Relaxed structures from a DFT study of these cases:
- HfCl4 adsorbed on a full inhibitor layer of aniline (bound by aniline + OH* → C6H6N* + H2O; 3.3 per nm²) on hydroxylated hexagonal La2O3(0001), with 10.0 OH per nm²
- the reaction [C6H6N]* + HfCl4 → Cl* + [C6H6N]HfCl3 at a full inhibitor layer of aniline (bound by aniline + OH* → C6H6N* + H2O; 3.3 per nm²) on hydroxylated hexagonal La2O3(0001), with 10.0 OH per nm²
- the reaction HfCl4 → HfCl3* + Cl* at a full inhibitor layer of aniline (bound by aniline + OH* → C6H6N* + H2O; 3.3 per nm²) on hydroxylated hexagonal La2O3(0001), with 10.0 OH per nm²
- the reaction O-H* + HfCl4 → O-HfCl3* + HCl at a full inhibitor layer of aniline (bound by aniline + OH* → C6H6N* + H2O; 3.3 per nm²) on hydroxylated hexagonal La2O3(0001), with 10.0 OH per nm²
- HfCl4 adsorbed on a full inhibitor layer of aniline (bound by aniline + OH* → C6H6N* + H2O; 3.3 per nm²), less one molecule per cell, on hydroxylated hexagonal La2O3(0001), with 10.0 OH per nm²
- the reaction HfCl4 → HfCl3* + Cl* at a full inhibitor layer of aniline (bound by aniline + OH* → C6H6N* + H2O; 3.3 per nm²), less one molecule per cell, on hydroxylated hexagonal La2O3(0001), with 10.0 OH per nm²
- the reaction [C6H6N]* + HfCl4 → Cl* + [C6H6N]HfCl3 at a full inhibitor layer of aniline (bound by aniline + OH* → C6H6N* + H2O; 3.3 per nm²), less one molecule per cell, on hydroxylated hexagonal La2O3(0001), with 10.0 OH per nm²
- the reaction O-H* + HfCl4 → O-HfCl3* + HCl at a full inhibitor layer of aniline (bound by aniline + OH* → C6H6N* + H2O; 3.3 per nm²), less one molecule per cell, on hydroxylated hexagonal La2O3(0001), with 10.0 OH per nm²

They can include metastable forms and reference structures, such as a clean host or a free molecule. Learned potentials proposed many of the starting structures, and made any amorphous part.

A slab (C24Cl4H32HfLa36N4O56), relaxed in r2SCAN+rVV10 with the first 45 atoms held:
157
Lattice="11.7859 0 0 -5.893 10.2069 0 0 0 32.5" pbc="T T F"
O 1.963 1.134 6
O 5.891 1.134 6
O 9.82 1.134 6
O -0.001 4.536 6
O 3.927 4.536 6
O 7.856 4.536 6
O -1.966 7.938 6
O 1.963 7.938 6
O 5.891 7.938 6
La -0.001 2.267 6.603
La 3.928 2.267 6.603
La 7.856 2.267 6.603
La -1.965 5.67 6.603
La 1.963 5.67 6.603
La 5.892 5.67 6.603
La -3.93 9.072 6.603
La -0.001 9.072 6.603
La 3.928 9.072 6.603
O 3.926 0 8.106
O 7.855 0 8.106
O 11.784 0 8.106
O 1.962 3.402 8.106
O 5.891 3.402 8.106
O 9.82 3.402 8.106
O -0.002 6.805 8.106
O 3.926 6.805 8.106
O 7.855 6.805 8.106
La 1.96 1.131 9.585
La 5.888 1.131 9.585
La 9.817 1.131 9.585
La -0.005 4.533 9.585
La 3.924 4.533 9.585
La 7.853 4.533 9.585
La -1.969 7.936 9.585
La 1.96 7.936 9.585
La 5.888 7.936 9.585
O -0.004 2.265 10.241
O 3.924 2.265 10.241
O 7.853 2.265 10.241
O -1.968 5.668 10.241
O 1.96 5.668 10.241
O 5.889 5.668 10.241
O -3.933 9.07 10.241
O -0.004 9.07 10.241
O 3.924 9.07 10.241
O 5.9 7.935 11.948
O 5.873 1.03 12.009
O 1.923 1.17 12.021
O 9.867 1.187 12.034
O 3.974 4.575 12.079
O 7.772 4.56 12.067
O -1.898 7.872 12.148
O 1.922 7.918 12.166
O -0.009 4.566 12.262
La 3.911 2.241 12.666
La 7.839 2.219 12.679
La 5.875 5.779 12.727
La -3.963 9.084 12.72
La -0.009 9.075 12.701
La 4.017 9.123 12.708
La 0.008 2.224 12.793
La -2.075 5.606 12.76
La 2.039 5.635 12.776
O -5.755 10.024 14.06
O 5.854 2.73 14.217
O 4.058 7.231 14.223
O 2.461 3.257 14.29
O 9.163 3.272 14.336
O -4.043 7.163 14.321
O 3.682 0.16 14.381
O 8.075 0.208 14.418
H 5.848 3.621 14.664
O -1.737 5.845 15.138
O 5.837 5.139 15.194
O 1.658 5.923 15.178
O -0.027 8.691 15.189
O -0.052 2.401 15.343
La 1.938 1.243 15.614
La 5.881 7.733 15.743
La 5.836 0.82 15.766
La 9.661 1.471 15.84
La 2.229 8.131 15.765
La 3.63 4.643 15.891
La 8.024 4.671 15.891
La -2.09 7.962 15.907
La -0.038 4.65 16.178
O 4.016 2.351 16.634
O 4.344 9.473 16.584
O 7.43 2.368 16.681
O -4.184 9.244 16.658
O 3.888 6.731 17.149
O -1.953 3.548 17.316
H 5.914 4.284 17.505
H 0.215 7.472 17.537
H 4.178 9.387 17.536
H 0.383 2.013 17.568
H 3.896 2.149 17.573
H 7.542 2.317 17.644
N 7.407 6.543 17.617
H -4.032 9.44 17.593
N -0.539 6.797 17.681
N 1.536 9.531 17.733
N 1.87 4.21 17.862
H 0.531 9.522 17.928
H -3.894 7.337 18.03
H 4.088 6.631 18.086
Cl -1.65 9.965 18.132
H -1.969 3.523 18.281
H 2.168 5.046 18.369
C 1.02 2.005 18.452
C 6.055 4.702 18.498
C 6.808 5.882 18.684
C 1.737 3.181 18.778
C 2.12 10.116 18.859
H 0.352 0.058 19.047
C -0.481 6.483 19.022
H 6.516 1.439 19.131
H -2.377 5.464 19.056
H 3.648 8.615 19.102
C 0.943 0.925 19.33
H 4.899 3.133 19.395
H 1.412 7.452 19.377
C 7.47 1.055 19.482
C 3.28 9.579 19.452
C 5.47 4.039 19.572
C -1.508 5.741 19.642
C 0.61 6.878 19.831
C 6.921 6.357 20.01
C 2.297 3.225 20.072
H 7.519 7.246 20.196
H -1.834 9.023 20.181
H 2.799 4.135 20.384
C 1.567 0.969 20.565
C 8.084 1.657 20.574
C 3.887 10.179 20.55
C 2.221 2.145 20.933
C 5.586 4.531 20.864
H 7.625 2.535 21.018
C -1.467 5.452 20.993
O -2.042 8.601 21.024
H 4.763 9.718 20.992
C 9.258 1.133 21.105
C 6.316 5.701 21.069
H 1.533 0.129 21.246
C 0.649 6.584 21.178
H -2.286 4.904 21.444
H 5.121 4.015 21.695
C -0.406 5.894 21.794
H 1.498 6.904 21.769
H 2.677 2.209 21.915
H 9.735 1.596 21.959
H 6.431 6.1 22.069
H -0.33 5.582 22.83
Hf -1.709 8.23 22.84
Cl 0.412 8.653 23.747
Cl -3.05 6.538 23.791
Cl -2.829 10.069 23.769

A slab (C24H32La36N4O56), relaxed in r2SCAN+rVV10 with the first 45 atoms held:
152
Lattice="11.7859 0 0 -5.893 10.2069 0 0 0 30" pbc="T T F"
O 1.963 1.134 6
O 5.891 1.134 6
O 9.82 1.134 6
O -0.001 4.536 6
O 3.927 4.536 6
O 7.856 4.536 6
O -1.966 7.938 6
O 1.963 7.938 6
O 5.891 7.938 6
La -0.001 2.267 6.603
La 3.928 2.267 6.603
La 7.856 2.267 6.603
La -1.965 5.67 6.603
La 1.963 5.67 6.603
La 5.892 5.67 6.603
La -3.93 9.072 6.603
La -0.001 9.072 6.603
La 3.928 9.072 6.603
O 3.926 0 8.106
O 7.855 0 8.106
O 11.784 0 8.106
O 1.962 3.402 8.106
O 5.891 3.402 8.106
O 9.82 3.402 8.106
O -0.002 6.805 8.106
O 3.926 6.805 8.106
O 7.855 6.805 8.106
La 1.96 1.131 9.585
La 5.888 1.131 9.585
La 9.817 1.131 9.585
La -0.005 4.533 9.585
La 3.924 4.533 9.585
La 7.853 4.533 9.585
La -1.969 7.936 9.585
La 1.96 7.936 9.585
La 5.888 7.936 9.585
O -0.004 2.265 10.241
O 3.924 2.265 10.241
O 7.853 2.265 10.241
O -1.968 5.668 10.241
O 1.96 5.668 10.241
O 5.889 5.668 10.241
O -3.933 9.07 10.241
O -0.004 9.07 10.241
O 3.924 9.07 10.241
O 5.881 1.035 12.006
O 1.912 1.169 12.028
O 9.878 1.186 12.037
O 5.895 7.937 11.954
O 3.967 4.583 12.078
O 7.776 4.563 12.078
O -1.905 7.866 12.141
O 1.927 7.91 12.161
O -0.005 4.567 12.256
La 3.916 2.241 12.659
La 7.841 2.216 12.675
La 5.876 5.777 12.73
La -3.96 9.075 12.714
La -0.011 9.073 12.688
La 4.003 9.123 12.711
La 0.008 2.24 12.79
La -2.069 5.608 12.77
La 2.039 5.634 12.788
O -5.734 10.02 14.114
O 5.857 2.751 14.205
O 4.042 7.247 14.242
O 3.691 0.157 14.328
O 2.49 3.245 14.299
O 9.184 3.26 14.316
O -4.059 7.136 14.312
O 8.118 0.181 14.41
H 5.827 3.635 14.661
O -0.003 8.659 15.124
O 5.81 5.146 15.21
O -1.738 5.823 15.173
O 1.658 5.894 15.217
O -0.026 2.429 15.383
La 1.943 1.216 15.577
La 5.879 7.739 15.736
La 5.798 0.803 15.755
La 9.681 1.466 15.815
La 8.017 4.661 15.848
La 2.219 8.117 15.777
La 3.622 4.627 15.922
La -2.05 7.991 15.928
La -0.053 4.671 16.262
O 4.327 9.469 16.612
O 3.996 2.347 16.659
O 7.424 2.346 16.656
O -4.168 9.229 16.704
O 3.885 6.727 17.169
O -1.983 3.521 17.319
O -1.489 9.929 17.441
H 0.46 1.937 17.616
H 3.892 2.033 17.567
H 7.554 2.304 17.616
H 5.94 4.222 17.586
N 7.383 6.504 17.612
H 4.167 9.386 17.564
H -3.965 9.479 17.614
N -0.565 6.862 17.749
H 0.184 7.556 17.679
N 1.446 9.473 17.788
H 0.431 9.571 17.873
N 1.865 4.179 17.958
H -3.933 7.327 17.979
H 4.087 6.646 18.107
H -2.03 3.517 18.282
H -1.586 9.832 18.393
C 1.1 1.934 18.497
H 2.162 5.009 18.472
C 6.028 4.708 18.554
C 6.761 5.908 18.692
C 1.769 3.135 18.845
C 2.017 10.125 18.863
H -2.465 5.493 18.992
H -5.375 10.156 19.046
H 6.368 1.413 19.099
C -0.537 6.435 19.07
H 3.606 8.696 19.151
C 1.084 0.828 19.343
C 7.343 1.079 19.446
C 3.221 9.67 19.447
H 4.852 3.191 19.497
C 5.409 4.11 19.643
C -1.59 5.669 19.606
H 1.352 7.349 19.563
C 0.543 6.726 19.935
C 6.821 6.462 19.991
C 2.322 3.171 20.147
H 7.4 7.37 20.139
C 9.748 0.169 20.463
C 7.987 1.786 20.452
H 2.766 4.099 20.488
C 1.723 0.862 20.574
H 7.518 2.682 20.846
C 5.476 4.677 20.909
C -1.549 5.193 20.911
H 4.77 9.983 20.891
C 9.213 1.355 20.952
C 2.313 2.064 20.974
C 6.191 5.862 21.068
H 1.72 0 21.23
C 0.572 6.251 21.236
H -2.389 4.618 21.285
H 9.724 1.912 21.727
C -0.466 5.468 21.738
H 4.986 4.206 21.752
H 1.418 6.5 21.869
H 2.767 2.136 21.957
H 6.267 6.322 22.047
H -0.436 5.095 22.754

A slab (C24H32La36N4O56), relaxed in r2SCAN+rVV10 with the first 45 atoms held:
152
Lattice="11.7859 0 0 -5.893 10.2069 0 0 0 30" pbc="T T F"
O 1.963 1.134 6
O 5.891 1.134 6
O 9.82 1.134 6
O -0.001 4.536 6
O 3.927 4.536 6
O 7.856 4.536 6
O -1.966 7.938 6
O 1.963 7.938 6
O 5.891 7.938 6
La -0.001 2.267 6.603
La 3.928 2.267 6.603
La 7.856 2.267 6.603
La -1.965 5.67 6.603
La 1.963 5.67 6.603
La 5.892 5.67 6.603
La -3.93 9.072 6.603
La -0.001 9.072 6.603
La 3.928 9.072 6.603
O 3.926 0 8.106
O 7.855 0 8.106
O 11.784 0 8.106
O 1.962 3.402 8.106
O 5.891 3.402 8.106
O 9.82 3.402 8.106
O -0.002 6.805 8.106
O 3.926 6.805 8.106
O 7.855 6.805 8.106
La 1.96 1.131 9.585
La 5.888 1.131 9.585
La 9.817 1.131 9.585
La -0.005 4.533 9.585
La 3.924 4.533 9.585
La 7.853 4.533 9.585
La -1.969 7.936 9.585
La 1.96 7.936 9.585
La 5.888 7.936 9.585
O -0.004 2.265 10.241
O 3.924 2.265 10.241
O 7.853 2.265 10.241
O -1.968 5.668 10.241
O 1.96 5.668 10.241
O 5.889 5.668 10.241
O -3.933 9.07 10.241
O -0.004 9.07 10.241
O 3.924 9.07 10.241
O 5.877 1.035 12.015
O 1.922 1.182 12.03
O 9.866 1.176 12.008
O 5.894 7.932 11.95
O 3.975 4.583 12.075
O 7.775 4.563 12.102
O -1.923 7.878 12.149
O 0.012 4.568 12.248
O 1.92 7.895 12.178
La 3.922 2.247 12.67
La 7.85 2.204 12.661
La -2.046 5.605 12.734
La 5.875 5.786 12.737
La -3.988 9.098 12.725
La -0.014 9.067 12.686
La 4.006 9.124 12.713
La -0.01 2.218 12.799
La 2.047 5.622 12.796
O -5.82 10.09 14.049
O 5.904 2.782 14.216
O 3.671 0.165 14.346
O 9.29 3.207 14.254
O -4.108 7.153 14.313
O 4.072 7.257 14.272
O 8.126 0.169 14.4
O 2.573 3.254 14.36
H 5.804 3.645 14.696
O -1.741 5.817 15.122
O -0.023 8.659 15.115
O 1.662 5.891 15.219
O 5.796 5.168 15.291
O 0.039 2.439 15.388
La 2.003 1.251 15.653
La 5.813 0.796 15.756
La 9.752 1.429 15.769
La 8.043 4.596 15.75
La 5.862 7.663 15.81
La 2.203 8.125 15.757
La -2.11 7.984 15.868
La 3.622 4.639 16.004
La -0.06 4.679 16.245
O 7.469 2.32 16.63
O 4.319 9.444 16.63
O 4.059 2.369 16.726
O -4.236 9.214 16.656
O 3.759 6.763 17.201
O -1.961 3.481 17.27
O -1.596 9.926 17.385
H 0.32 1.899 17.597
H 3.961 2.027 17.623
H 7.619 2.241 17.585
N 7.801 6.344 17.593
H 0.105 7.564 17.621
H -4.047 9.388 17.586
H 4.13 9.359 17.573
N -0.62 6.854 17.743
N 1.356 9.524 17.75
H 0.335 9.519 17.822
H 6.326 4.108 17.889
N 1.78 4.076 18.012
H -3.362 7.036 18.008
H 9.752 3.498 18.232
H 3.884 6.752 18.158
H -1.674 9.829 18.338
C 0.958 1.838 18.476
C 6.05 4.94 18.531
C 6.793 6.145 18.511
H 2.11 4.878 18.553
C 7.722 0.03 18.834
C 1.67 3.003 18.86
H -5.59 10.069 18.946
H 6.035 1.375 19.002
H -2.348 5.348 19.099
C -0.495 6.441 19.063
H 3.549 8.982 19.183
C 0.908 0.702 19.276
C 7.022 1.132 19.391
H 4.474 3.807 19.412
C 4.999 4.757 19.412
H 1.354 7.482 19.442
C 6.433 7.125 19.465
H 7.028 8.032 19.522
C 3.058 9.916 19.452
C -1.46 5.605 19.663
C 0.608 6.815 19.866
C 2.239 2.96 20.159
C 4.626 5.759 20.307
C 5.371 6.937 20.336
C 7.552 1.895 20.423
C 9.478 0.477 20.482
C 1.567 0.655 20.497
H 2.683 3.862 20.557
H 6.982 2.735 20.806
H 10.424 0.195 20.928
C 2.204 1.818 20.937
C 8.798 1.59 20.964
C -1.312 5.157 20.97
H 3.8 5.619 20.993
H 5.123 7.713 21.052
H -4.351 9.974 21.117
C 0.738 6.368 21.17
H -2.083 4.522 21.394
C -0.214 5.523 21.738
H 9.216 2.182 21.767
H 1.591 6.694 21.757
H 2.671 1.835 21.916
H -0.107 5.173 22.757

A slab (C24Cl3H31HfLa36N4O56), relaxed in r2SCAN+rVV10 with the first 45 atoms held:
155
Lattice="11.7859 0 0 -5.893 10.2069 0 0 0 32.5" pbc="T T F"
O 1.963 1.134 6
O 5.891 1.134 6
O 9.82 1.134 6
O -0.001 4.536 6
O 3.927 4.536 6
O 7.856 4.536 6
O -1.966 7.938 6
O 1.963 7.938 6
O 5.891 7.938 6
La -0.001 2.267 6.603
La 3.928 2.267 6.603
La 7.856 2.267 6.603
La -1.965 5.67 6.603
La 1.963 5.67 6.603
La 5.892 5.67 6.603
La -3.93 9.072 6.603
La -0.001 9.072 6.603
La 3.928 9.072 6.603
O 3.926 0 8.106
O 7.855 0 8.106
O 11.784 0 8.106
O 1.962 3.402 8.106
O 5.891 3.402 8.106
O 9.82 3.402 8.106
O -0.002 6.805 8.106
O 3.926 6.805 8.106
O 7.855 6.805 8.106
La 1.96 1.131 9.585
La 5.888 1.131 9.585
La 9.817 1.131 9.585
La -0.005 4.533 9.585
La 3.924 4.533 9.585
La 7.853 4.533 9.585
La -1.969 7.936 9.585
La 1.96 7.936 9.585
La 5.888 7.936 9.585
O -0.004 2.265 10.241
O 3.924 2.265 10.241
O 7.853 2.265 10.241
O -1.968 5.668 10.241
O 1.96 5.668 10.241
O 5.889 5.668 10.241
O -3.933 9.07 10.241
O -0.004 9.07 10.241
O 3.924 9.07 10.241
O 5.905 7.944 11.943
O 5.881 1.031 12.015
O 9.874 1.184 12.03
O 1.903 1.164 12.059
O 3.976 4.585 12.066
O 7.774 4.568 12.077
O -1.918 7.873 12.118
O 1.915 7.903 12.176
O 0.01 4.564 12.26
La 7.844 2.228 12.65
La 3.915 2.252 12.675
La -3.958 9.059 12.709
La -0.026 9.063 12.691
La 4.003 9.111 12.703
La -0.011 2.249 12.784
La -2.066 5.608 12.759
La 2.061 5.624 12.815
La 5.873 5.793 12.754
O 5.988 9.967 14.148
O 5.888 2.795 14.193
O 4.083 7.307 14.239
O 3.767 0.178 14.293
O 9.247 3.252 14.253
O -4.044 7.082 14.26
O 8.064 0.191 14.416
O 2.585 3.278 14.371
H 5.835 3.683 14.656
O 5.805 5.144 15.238
O -1.698 5.805 15.159
O 1.684 5.899 15.209
O -0.04 8.639 15.17
O 0.005 2.406 15.342
La 5.862 0.799 15.632
La 1.944 1.089 15.577
La 9.727 1.459 15.762
La 8.026 4.652 15.787
La 5.93 7.85 15.768
La 2.217 8.097 15.771
La 3.673 4.548 16.033
La -2.103 7.917 15.954
La -0.005 4.614 16.228
O 7.453 2.335 16.585
O -3.972 9.244 16.562
O 4.278 9.511 16.734
O 3.992 2.062 16.8
O 3.82 6.761 17.118
O -1.995 3.513 17.255
H 7.592 2.241 17.541
N 7.56 6.515 17.516
H 0.671 2.125 17.61
H 4.132 9.376 17.68
N 1.09 9.521 17.672
H 3.882 1.986 17.762
H 0.172 7.325 17.817
H -3.9 7.443 17.785
H 0.075 9.455 17.799
N -0.611 6.664 17.86
H 6.46 4.066 17.981
N 1.939 4.426 17.951
H 4.078 6.787 18.047
H -2.813 9.485 18.057
H -1.928 3.389 18.209
H 2.249 5.312 18.351
C 6.609 6.19 18.462
O -1.999 9.119 18.481
C 0.739 2.444 18.646
C 6.079 4.886 18.586
H 6.061 1.587 18.807
H -2.597 5.225 18.833
C 1.605 10.184 18.788
C 1.35 3.679 18.946
C -0.93 6.543 19.169
H 3.082 8.68 19.218
C 6.964 1.193 19.267
C 6.087 7.17 19.336
H 6.488 8.179 19.28
H -0.242 0.68 19.35
C 5.099 4.593 19.526
C 2.713 9.668 19.488
C 0.189 1.636 19.631
H 4.727 3.579 19.612
C -1.982 5.681 19.593
H 0.608 7.867 19.951
Cl 3.574 1.419 20.12
C -0.273 7.276 20.21
C 7.532 1.875 20.336
C 1.293 4.091 20.293
C 5.126 6.862 20.288
C 4.615 5.571 20.39
Hf -1.781 9.335 20.469
C 9.166 0.142 20.56
H 1.697 5.063 20.554
H 7.073 2.796 20.679
C -2.217 5.422 20.921
C 8.649 1.364 20.98
C 0.209 2.036 20.958
H 4.785 7.635 20.968
H 3.883 5.317 21.145
H 4.116 9.913 21.086
H 8.761 4.75 21.187
C 0.751 3.281 21.273
Cl -3.734 8.708 21.549
C -0.463 6.908 21.569
H -0.183 1.396 21.737
H 9.093 1.89 21.814
C -1.431 6.001 21.931
Cl -0.198 9.984 22.118
H 0.753 3.623 22.301
H 0.157 7.373 22.322
H -1.596 5.753 22.971

A slab (C24Cl4H32HfLa36N4O56), relaxed in r2SCAN+rVV10 with the first 45 atoms held:
157
Lattice="11.7859 0 0 -5.893 10.2069 0 0 0 32.5" pbc="T T F"
O 1.963 1.134 6
O 5.891 1.134 6
O 9.82 1.134 6
O -0.001 4.536 6
O 3.927 4.536 6
O 7.856 4.536 6
O -1.966 7.938 6
O 1.963 7.938 6
O 5.891 7.938 6
La -0.001 2.267 6.603
La 3.928 2.267 6.603
La 7.856 2.267 6.603
La -1.965 5.67 6.603
La 1.963 5.67 6.603
La 5.892 5.67 6.603
La -3.93 9.072 6.603
La -0.001 9.072 6.603
La 3.928 9.072 6.603
O 3.926 0 8.106
O 7.855 0 8.106
O 11.784 0 8.106
O 1.962 3.402 8.106
O 5.891 3.402 8.106
O 9.82 3.402 8.106
O -0.002 6.805 8.106
O 3.926 6.805 8.106
O 7.855 6.805 8.106
La 1.96 1.131 9.585
La 5.888 1.131 9.585
La 9.817 1.131 9.585
La -0.005 4.533 9.585
La 3.924 4.533 9.585
La 7.853 4.533 9.585
La -1.969 7.936 9.585
La 1.96 7.936 9.585
La 5.888 7.936 9.585
O -0.004 2.265 10.241
O 3.924 2.265 10.241
O 7.853 2.265 10.241
O -1.968 5.668 10.241
O 1.96 5.668 10.241
O 5.889 5.668 10.241
O -3.933 9.07 10.241
O -0.004 9.07 10.241
O 3.924 9.07 10.241
O 5.91 1.04 12.024
O 9.901 1.175 12.034
O 5.898 7.949 11.964
O 1.858 1.16 12.06
O 7.807 4.545 12.115
O 3.974 4.582 12.071
O -1.932 7.885 12.093
O 1.911 7.91 12.15
O -0.018 4.548 12.215
La 3.904 2.231 12.649
La 7.889 2.202 12.694
La 2.027 5.622 12.746
La 5.89 5.777 12.705
La -3.958 9.075 12.725
La -0.035 9.068 12.662
La 3.99 9.114 12.749
La -0.019 2.277 12.841
La -2.053 5.648 12.762
O 5.869 2.822 14.171
O 2.425 3.225 14.227
O 3.725 0.194 14.26
O -3.996 7.121 14.262
O 3.994 7.268 14.256
O 5.992 9.884 14.311
O 9.273 3.1 14.366
O 8.223 0.1 14.534
H 5.858 3.719 14.608
O 5.849 5.216 15.133
O -1.641 5.792 15.121
O 1.642 5.848 15.13
O -0.001 8.633 15.053
La 1.984 1.218 15.594
O 0.009 2.362 15.581
La 5.821 0.821 15.657
La 5.988 7.71 15.727
La 2.132 8.004 15.736
La 3.662 4.636 15.8
La 8.068 4.622 15.773
La 9.725 1.429 16.039
La -1.99 7.917 15.979
La 0.011 4.658 16.342
O 4.051 2.325 16.581
O 7.475 2.202 16.724
O -3.939 9.26 16.661
O 3.97 6.793 16.954
O -2.048 3.763 17.233
H 5.941 4.455 17.31
O -1.047 9.82 17.394
H 3.889 2.26 17.534
N 7.677 6.509 17.462
H 3.843 8.96 17.519
H -4.284 9.303 17.567
O 3.063 9.55 17.567
H 7.42 2.388 17.673
N -0.205 6.913 17.709
H -0.03 7.922 17.71
N 2.14 4.277 17.835
H 3.959 6.807 17.925
H -3.705 7.313 17.937
H 1.07 1.826 17.985
H -1.57 10.151 18.132
H 9.59 3.679 18.184
H 2.283 5.214 18.224
C 6.389 4.596 18.288
C 7.268 5.673 18.507
Cl 5.696 8.764 18.608
C 1.772 2.062 18.787
C 2.273 3.377 18.884
H -0.163 4.48 18.972
H 5.34 2.916 19.126
C -0.516 6.632 19.051
Cl 10.155 1.669 19.202
C 6.02 3.738 19.323
C -0.488 5.325 19.569
H -0.899 8.675 19.599
H 1.465 0.163 19.742
C 1.927 1.139 19.822
C 7.728 5.862 19.823
Cl 2.683 7.31 19.759
Hf 3.423 9.622 19.776
H -3.372 6.677 20.025
C -0.861 7.652 19.962
C 2.903 3.722 20.097
H 3.28 4.73 20.22
H 0.879 9.68 20.253
N 7.552 0.056 20.55
C 6.462 3.961 20.614
C 7.316 5.038 20.852
C -0.773 5.055 20.9
C 2.585 1.498 20.988
C 3.051 2.805 21.121
H -0.719 4.029 21.246
C -1.132 7.382 21.296
H 6.142 3.322 21.423
H 5.146 0.131 21.642
C 7.182 0.812 21.66
H 2.68 0.787 21.799
C -1.095 6.08 21.78
Cl 4.689 9.517 21.758
H 9.113 1.727 21.943
H 7.675 5.227 21.856
H 3.544 3.116 22.034
H -1.375 8.199 21.967
C 5.874 0.746 22.159
C 8.102 1.642 22.318
H -1.298 5.872 22.823
C 5.506 1.457 23.291
C 7.724 2.349 23.448
H 4.491 1.378 23.664
C 6.428 2.264 23.948
H 8.455 2.977 23.945
H 6.142 2.816 24.834

A slab (C18ClH26La36N3O56), relaxed in r2SCAN+rVV10 with the first 45 atoms held:
140
Lattice="11.7859 0 0 -5.893 10.2069 0 0 0 32.5" pbc="T T F"
O 1.963 1.134 6
O 5.891 1.134 6
O 9.82 1.134 6
O -0.001 4.536 6
O 3.927 4.536 6
O 7.856 4.536 6
O -1.966 7.938 6
O 1.963 7.938 6
O 5.891 7.938 6
La -0.001 2.267 6.603
La 3.928 2.267 6.603
La 7.856 2.267 6.603
La -1.965 5.67 6.603
La 1.963 5.67 6.603
La 5.892 5.67 6.603
La -3.93 9.072 6.603
La -0.001 9.072 6.603
La 3.928 9.072 6.603
O 3.926 0 8.106
O 7.855 0 8.106
O 11.784 0 8.106
O 1.962 3.402 8.106
O 5.891 3.402 8.106
O 9.82 3.402 8.106
O -0.002 6.805 8.106
O 3.926 6.805 8.106
O 7.855 6.805 8.106
La 1.96 1.131 9.585
La 5.888 1.131 9.585
La 9.817 1.131 9.585
La -0.005 4.533 9.585
La 3.924 4.533 9.585
La 7.853 4.533 9.585
La -1.969 7.936 9.585
La 1.96 7.936 9.585
La 5.888 7.936 9.585
O -0.004 2.265 10.241
O 3.924 2.265 10.241
O 7.853 2.265 10.241
O -1.968 5.668 10.241
O 1.96 5.668 10.241
O 5.889 5.668 10.241
O -3.933 9.07 10.241
O -0.004 9.07 10.241
O 3.924 9.07 10.241
O 5.887 1.025 12.034
O 1.901 1.148 12.004
O 9.885 1.189 12.045
O 5.877 7.951 11.984
O 3.976 4.58 12.095
O 7.795 4.589 12.068
O 1.942 7.893 12.126
O -0.016 4.583 12.211
O -1.92 7.855 12.157
La 3.901 2.211 12.645
La 7.856 2.225 12.687
La 2.029 5.624 12.748
La 5.891 5.783 12.72
La 0.005 9.045 12.66
La -3.968 9.087 12.738
La 0.025 2.265 12.781
La -2.061 5.601 12.814
La 3.969 9.133 12.75
O 5.823 2.843 14.17
O 2.486 3.145 14.243
O -5.781 10.064 14.241
O 9.115 3.289 14.348
O 4.002 7.255 14.306
O 3.633 0.085 14.366
O 8.116 0.204 14.383
O -4.02 7.23 14.361
H 5.914 3.733 14.611
O 0.043 8.6 15.04
O 5.911 5.213 15.185
O 1.697 5.763 15.161
O -0.034 2.588 15.253
O -1.69 5.826 15.286
La 5.84 0.803 15.593
La 1.845 1.255 15.664
La 9.794 1.433 15.821
La 3.72 4.522 15.759
La 5.876 7.739 15.799
La -2.068 8.048 15.841
La 8.064 4.636 15.939
La 2.157 7.902 15.85
La 0.011 4.662 16.389
O 4.077 2.249 16.58
O 7.526 2.094 16.73
O 3.935 9.339 16.715
O -4.042 9.234 16.764
O 3.998 6.565 17.119
O -1.984 3.611 17.343
O -0.972 9.74 17.374
H 4.023 2.205 17.548
H 0.061 8.016 17.558
H -4.408 9.503 17.62
H 4.29 9.471 17.605
H 7.471 2.305 17.672
N 7.478 6.614 17.672
N 0.232 7.015 17.699
N 2.2 4.172 17.841
H 5.757 4.626 17.753
H 2.145 5.19 17.957
H -3.766 7.39 18.044
Cl -0.047 1.083 18.102
H 4.091 6.511 18.076
H -1.403 10.063 18.17
H 9.717 3.439 18.288
C 6.521 4.563 18.523
H 2.403 1.612 18.647
C 7.434 5.63 18.644
C 2.735 3.71 19.033
H 0.055 4.682 19.117
C 0.122 6.862 19.085
C 2.859 2.332 19.317
H 5.764 2.719 19.318
C 6.517 3.494 19.418
H 0.194 8.969 19.52
C 0.023 5.598 19.699
C 8.33 5.579 19.738
H 3.052 5.663 19.894
H -2.733 6.38 19.867
C 3.185 4.594 20.041
C 0.1 7.978 19.953
C 3.404 1.877 20.514
C 7.428 3.451 20.46
C 8.322 4.515 20.618
H 3.446 0.808 20.702
C -0.072 5.46 21.077
H 7.421 2.627 21.162
C 3.728 4.134 21.227
C -0.021 7.834 21.326
H 9.03 4.512 21.438
C 3.854 2.769 21.477
H -0.111 4.461 21.498
C -0.108 6.572 21.908
H 4.055 4.853 21.971
H -0.033 8.72 21.952
H 4.276 2.414 22.409
H -0.185 6.459 22.982
